[DFT (LDA)] monoclinic La4PAsSb2 (P2/m): calculated energy band gap = 0.00 eV
[DFT-r2SCAN] V5Ge (Cmmm), at 5 GPa: unit cell dimension a = 4.103 Å, b = 12.21 Å, lattice parameter c = 3.113 Å, ρ_calc = 6.969 g/cm^3, average nearest-neighbor distance = 2.535 Å, shortest Ge–neighbor distance in the first coordination shell = 2.575 Å
[PET-OMat-S (machine-learned potential)] monoclinic Ir2PtCuAl2 (C2): ΔE_f = -0.49 eV per atom
[PET-OMat-S (machine-learned potential)] orthorhombic InGaS2 (Pmn21), [010] axis strained uniaxially by -1.6% (remark: doubtful: it relaxed to a cell whose proportions differ from the given one's by over 8%): strain-induced change in total energy = 0.882 meV atom⁻¹, uniaxial normal stress (compression negative) = -0.679 GPa
[PET-OMAD-S (machine-learned potential)] orthorhombic InGa3As4 (Pmm2), +1% equibiaxial strain in (010), other strain components zero: lowest Γ-point phonon frequency excluding acoustic modes (imaginary reported as negative) = 51.61 cm⁻¹
[r2SCAN+D3(BJ)-ATM] tetragonal YInV2O8 (I-4): directionally averaged hole effective mass (harmonic mean) = 2.354 m₀
[GFN1-xTB (tight binding)] trigonal InGaN2 (P3m1), [0001] axis strained uniaxially by -2%: volume per atom = 14.8 Å3/atom
[DFT-PBEsol] tetragonal Au2CuIn (I4/mmm): density of electronic states g(E) within roughly 0.2 eV on either side of the Fermi level = 0.278 states/eV per atom, average electron speed at the Fermi level = 13.22 10⁵ m/s, VRH shear modulus G = 19.32 GPa, E_Hill = 55.38 GPa, elastic stiffness coefficient c11 = 154.9 GPa, elastic stiffness coefficient c12 = 120.8 GPa